First-principles data

- Ga4Ge2As4H5BrCl4 in P3m1, gap: HSE06, wavelength: 589, thickness: 500: r²SCAN with spin-orbit coupling, by independent particles and with the shift to HSE06's gap, where absorption reaches 1 per μm optical absorption edge (taken at α = 1 μm⁻¹, SOC included) 1.45 eV